Computed values

At the r²SCAN level, Ag3Si (Cmmm, orthorhombic) (remark: doubtful) shows a c-axis lattice parameter of 2.859 angstrom.
According to SevenNet-0 (machine-learned potential), KHI2 (I4/mcm) has an E_f of -0.81 eV per atom.